First-principles data

Compound	Space group	Method	Result
Mg2Cr(PO4)2	P21/c	r²SCAN+U	V/N 11.3 Å³ per atom
W2HI2Br3	Ama2	r²SCAN+U+rVV10	maximum local magnetic moment 1.17 μ_B; magnetisation μ0M 0.27 T
Ca2Pd4Zn13	R3m	r2SCAN	ΔEf -0.43 eV atom⁻¹
SrLa2H8	I4/mmm	HSE06	ΔEf -0.63 eV atom⁻¹